Calculated properties

Crystal; Space group; System; Method; Remark; Result
titanium trialuminide; I4/mmm, #139; Cl interstitial defect (Clᵢ), most stable site, Cl next to 3 Al and 2 Ti, host Al displaced off the lattice sites, Cl taken from HCl with release of H2; DFT (r2SCAN); not checked against measurements; "solution energy (without zero-point energy) 4.66 eV; solution energy (with zero-point energy) 4.67 eV"
molybdenum interstitial in hydrogenated silicon nitride glass (SiN:H), 20 at.% hydrogen; -; charge +1, Fermi level at mid-gap, mean over cells' lowest sites; HSE06 on r2SCAN geometries; "not checked against measurements; the glass is a bond-switching model"; solution energy (against a free Mo atom) -2.61 eV